Simulation summary

PET-OMAD-S+D3(BJ) (machine-learned potential) run on Na3Ba2CaSb2Bi (space group Amm2, no. 38) finished: formation energy per atom = -0.85 eV per atom
DFT (PBEsol) run on YSbO3 (space group R3m, no. 160) finished: formation energy per atom = -2.50 eV per atom
PET-OMAD-S (machine-learned potential) run on Sc2TeS (space group R3m) finished: formation energy per atom = -1.65 eV per atom
rMS-RPBEl run on SrCaMoAgO6 (space group Cm, no. 8) (remark: doubtful: it includes the strain energy of another functional's geometry) finished: formation energy per atom = -1.86 eV per atom
DFT (PBEsol) run on Hf2ZrTl6Ga3 (space group Fmmm, no. 69) finished: formation energy per atom = -0.01 eV per atom
DFT (PBEsol) run on Mg3PdAl3SnGe (space group P-6, no. 174) finished: formation energy per atom = -0.34 eV per atom
DFT (LDA) run on YBiMo2N6 (space group C2/c, no. 15) (remark: doubtful: it includes the strain energy of another functional's geometry) finished: formation energy per atom = -0.90 eV per atom
r2SCAN+D3(BJ) run on Zr2TaSe6 (space group C2/m, no. 12), 2D sheet, thickness 1 layer finished: formation energy per atom = -1.23 eV per atom